Computed values

- double perovskite Cs2AgInF6 (No. 225): PET-OMAD-S (machine-learned potential) V/N 18.3 A^3/atom